DFT results

NbWS₂Se₂ (space group P3m1, #156) by LDA -> average DOS within approximately ±0.2 eV of the Fermi level 0.466 states/eV per atom